Q: What does r2SCAN give for a neutral H interstitial defect in ScGe2TaO8 in #119 (supercell of 24 atoms)?
A: The displacement d_max of the most displaced host atom is 0.665 Å.

Q: What does PBEsol give for a neutral C interstitial in MnPd8 in I4/mmm (27-atom cell)?
A: The displacement d_max of the most displaced host atom is 0.055 Å.

Task: estimate the r2SCAN result for a neutral Mg interstitial in MgCd4SeTe4 in #8 (supercell of 30 atoms).
Answer: displacement d_max of the most displaced host atom 2.796 Å

Q: What does r2SCAN give for a neutral Zr interstitial in potassium zirconium niobium oxide K3ZrNb2O9 in #164 (supercell of 30 atoms)?
A: The displacement d_max of the most displaced host atom is 1.542 Å.

Task: estimate the PBEsol result for a neutral Ca interstitial in Ca3Cu4 intermetallic in #148 (supercell of 28 atoms) (remark: doubtful: the cell, or its vacuum, may be too small for this result).
Answer: displacement d_max of the most displaced host atom 2.361 Å

Task: estimate the r2SCAN result for a neutral N interstitial in strontium calcium zinc nitride SrCa2ZnN in #123 (supercell of 30 atoms).
Answer: displacement d_max of the most displaced host atom 0.274 Å

Q: What does r2SCAN give for a neutral Te interstitial in palladium telluride Pd2Te3 in #164 (supercell of 30 atoms)?
A: The displacement d_max of the most displaced host atom is 2.444 Å.

Task: estimate the PBEsol result for a neutral F interstitial in Li6AsSb in P-6m2 (24-atom cell).
Answer: displacement d_max of the most displaced host atom 1.100 Å